{"compound": "Ag substituting for one Ir atom 2.2 Å beneath the stepped Ir(211) surface", "method": "RPBE on rescaled rev-vdW-DF2 geometries", "remark": "the same calculation in rev-vdW-DF2 missed its lab check on pure metals", "energy to replace one iridium atom with silver using the elemental solids as reservoirs [eV]": 1.32, "segregation energy E_seg with respect to the same type of site at a depth of 4.6 Å (negative if this site is favoured) [eV]": -0.32}
{"compound": "Cl_Mo in the outermost atomic layer of Mo(111)", "system": "off-site relaxation of Cl", "method": "RPBE on rescaled rev-vdW-DF2 geometries", "remark": "the same calculation in rev-vdW-DF2 missed its lab check on pure metals; run without spin, though it may be magnetic; metastable, as the impurity lies lower away from the site", "E_sub (Cl from HCl(g) − ½H2(g), Mo to Mo(s)) [eV]": -0.71, "segregation energy E_seg with respect to the same type of site at a depth of 5.2 Å (negative if this site is favoured) [eV]": -5.32}
{"compound": "Ru_Ni in NiSi(111) (Ni/Si-terminated, site depth 0.3 Å)", "system": "crystal axes b, a, c in order of increasing length", "method": "r2SCAN+rVV10 on rescaled rev-vdW-DF2 geometries", "remark": "the same calculation in rev-vdW-DF2 missed its lab check on pure metals", "formation energy of substitutional Ru on the Ni site, referenced to solid Ru and ferromagnetic solid Ni [eV]": -0.11, "segregation energy E_seg with respect to the same type of site at a depth of 4.0 Å (negative if this site is favoured) [eV]": -0.15}
{"compound": "one In atom replacing one Al atom 4.0 Å under the Al-terminated (110) face of Al3Ti", "method": "r2SCAN+rVV10 on rescaled rev-vdW-DF2 geometries", "remark": "the same calculation in rev-vdW-DF2 missed its lab check on pure metals; not fully relaxed", "ΔE for host + InH3(g) → host with In in place of one Al + 3/2 H2(g) + Al(s) [eV]": -1.19}
{"compound": "F in place of one Zr atom 4.3 Å below the Si-terminated ZrSi2(021) surface", "system": "axes c < a < b, F relaxes off the site", "method": "r2SCAN+rVV10 on rescaled rev-vdW-DF2 geometries", "remark": "the same calculation in rev-vdW-DF2 missed its lab check on pure metals", "E_sub (F from HF(g) − ½H2(g), Zr to Zr(s)) [eV]": 4.92, "segregation energy E_seg with respect to the same type of site at a depth of 4.6 Å (negative if this site is favoured) [eV]": 0.11}
{"compound": "one S atom replacing one Al atom 4.0 Å under the Al-terminated (110) face of Al3Ta", "method": "r2SCAN+rVV10 on rescaled rev-vdW-DF2 geometries", "remark": "the same calculation in rev-vdW-DF2 missed its lab check on pure metals", "substitution energy ΔE_sub (S reservoir: H2S gas minus H2, Al reservoir: solid Al) [eV]": 1.64}
{"compound": "single Ru-for-Ta substitution 3.3 Å under the terminating Si plane of TaSi2(10-12)", "method": "r2SCAN+rVV10 on rescaled rev-vdW-DF2 geometries", "remark": "the same calculation in rev-vdW-DF2 missed its lab check on pure metals", "energy to replace one tantalum atom with ruthenium using the elemental solids as reservoirs [eV]": 0.46, "segregation energy E_seg with respect to the same type of site at a depth of 4.2 Å (negative if this site is favoured) [eV]": -0.29}
{"compound": "I_Cu defect 3.7 Å below the Cu(110) surface", "method": "r2SCAN+rVV10 on rescaled rev-vdW-DF2 geometries", "remark": "the same calculation in rev-vdW-DF2 missed its lab check on pure metals", "E_sub (I from HI(g) − ½H2(g), Cu to Cu(s)) [eV]": 2.84}
{"compound": "single In-for-Nb substitution 3.3 Å under the terminating Si plane of NbSi2(10-12)", "method": "rev-vdW-DF2", "remark": "this method missed its lab check on pure metals", "ΔE for host + InH3(g) → host with In in place of one Nb + 3/2 H2(g) + Nb(s) [eV]": 1.73, "segregation energy E_seg with respect to the same type of site at a depth of 4.1 Å (negative if this site is favoured) [eV]": -0.35}
{"compound": "P_Ta substitutional defect in amorphous Ta4N5", "system": "averaged over sites", "method": "r2SCAN", "remark": "not checked against measurements; a learned potential made the glass", "E_sub (vs. bulk P and bulk Ta) [eV]": 1.91}
{"compound": "Al/Co-terminated CoAl(110) with one outermost Al atom replaced by Ag", "method": "r2SCAN+rVV10 on rescaled rev-vdW-DF2 geometries", "remark": "the same calculation in rev-vdW-DF2 missed its lab check on pure metals; the slab may have a lower magnetic state", "energy to replace one aluminum atom with silver using the elemental solids as reservoirs [eV]": 2.21, "segregation energy E_seg with respect to the same type of site at a depth of 4.1 Å (negative if this site is favoured) [eV]": -1.09}
{"compound": "Ta in place of one Ru atom 1.3 Å below the Al-terminated RuAl(100) surface", "method": "rev-vdW-DF2", "remark": "this method missed its lab check on pure metals", "energy to replace one ruthenium atom with tantalum using the elemental solids as reservoirs [eV]": 1.49, "segregation energy E_seg with respect to the same type of site at a depth of 4.3 Å (negative if this site is favoured) [eV]": 1.02}
{"compound": "one Ti atom replacing one Si atom 4.6 Å under the Si-terminated (111) face of NiSi2", "method": "rev-vdW-DF2", "remark": "this method missed its lab check on pure metals", "energy to replace one silicon atom with titanium using the elemental solids as reservoirs [eV]": -0.57}
{"compound": "Si_Al in NiAl(110) (Al/Ni-terminated, site depth 2.1 Å)", "method": "r2SCAN+rVV10 on rescaled rev-vdW-DF2 geometries", "remark": "the same calculation in rev-vdW-DF2 missed its lab check on pure metals", "energy to replace one aluminum atom with silicon using the elemental solids as reservoirs [eV]": 0.19, "segregation energy E_seg with respect to the same type of site at a depth of 4.2 Å (negative if this site is favoured) [eV]": -0.18}
{"compound": "Cu_Ru in RuSi(110) (CsCl type, Ru/Si termination, depth 0.2 Å)", "method": "BEEF-vdW on rescaled rev-vdW-DF2 geometries", "remark": "the same calculation in rev-vdW-DF2 missed its lab check on pure metals", "energy to replace one ruthenium atom with copper using the elemental solids as reservoirs [eV]": 1.06, "segregation energy E_seg with respect to the same type of site at a depth of 4.2 Å (negative if this site is favoured) [eV]": -1.22}
{"compound": "Ru(10-10) with one Ru atom 3.0 Å below the surface replaced by F", "method": "rev-vdW-DF2", "remark": "this method missed its lab check on pure metals", "E_sub (F from HF(g) − ½H2(g), Ru to Ru(s)) [eV]": 4.42, "segregation energy E_seg with respect to the same type of site at a depth of 4.6 Å (negative if this site is favoured) [eV]": 0.01}
{"compound": "Pt_Al in RhAl(110) (Al/Rh-terminated, site depth 2.2 Å)", "method": "rev-vdW-DF2", "remark": "this method missed its lab check on pure metals", "energy to replace one aluminum atom with platinum using the elemental solids as reservoirs [eV]": 2.72, "segregation energy E_seg with respect to the same type of site at a depth of 4.3 Å (negative if this site is favoured) [eV]": -0.02}
{"compound": "Ag on Ru's site in amorphous Ru50Ta50", "system": "mean over sites", "method": "r2SCAN", "remark": "not checked against measurements; a learned potential made the glass; only 2 sites gave a value", "E_sub (vs. bulk Ag and bulk Ru) [eV]": 1.47}
{"compound": "W_Co in CoSi(100) (Co/Si-terminated, site depth 0.9 Å)", "method": "RPBE on rescaled rev-vdW-DF2 geometries", "remark": "the same calculation in rev-vdW-DF2 missed its lab check on pure metals; the clean slab may be magnetic", "formation energy of substitutional W on the Co site, referenced to solid W and ferromagnetic solid Co [eV]": 1.50}
{"compound": "Si-terminated (021) surface of C49-TiSi2 containing one I-on-Ti point defect at a depth of 4.2 Å", "system": "axes a < c < b", "method": "RPBE on rescaled rev-vdW-DF2 geometries", "remark": "the same calculation in rev-vdW-DF2 missed its lab check on pure metals; the real surface would probably be partly covered by its own adatoms", "E_sub (I from HI(g) − ½H2(g), Ti to Ti(s)) [eV]": 7.71}
{"compound": "tetragonal MoSi2(110) surface (Mo/Si-terminated) containing one Pt-on-Mo point defect 0.1 Å deep", "method": "r2SCAN+rVV10 on rescaled rev-vdW-DF2 geometries", "remark": "the same calculation in rev-vdW-DF2 missed its lab check on pure metals", "energy to replace one molybdenum atom with platinum using the elemental solids as reservoirs [eV]": -1.34, "segregation energy E_seg with respect to the same type of site at a depth of 4.6 Å (negative if this site is favoured) [eV]": -3.46}
{"compound": "Cu_Pt defect 4.6 Å below the Pt(111) surface", "method": "rev-vdW-DF2", "remark": "this method missed its lab check on pure metals", "energy to replace one platinum atom with copper using the elemental solids as reservoirs [eV]": -0.48}
{"compound": "In_Al defect 4.7 Å below the Al(111) surface", "method": "r2SCAN+rVV10 on rescaled rev-vdW-DF2 geometries", "remark": "the same calculation in rev-vdW-DF2 missed its lab check on pure metals", "ΔE for host + InH3(g) → host with In in place of one Al + 3/2 H2(g) + Al(s) [eV]": -1.22}
{"compound": "one Ti atom replacing one Si atom 1.5 Å under the Si-terminated (011) face of IrSi", "system": "crystal axes b, a, c in order of increasing length", "method": "RPBE on rescaled rev-vdW-DF2 geometries", "remark": "the same calculation in rev-vdW-DF2 missed its lab check on pure metals; a whole plane shifted sideways, so it may depend on the slab's size", "energy to replace one silicon atom with titanium using the elemental solids as reservoirs [eV]": 0.38}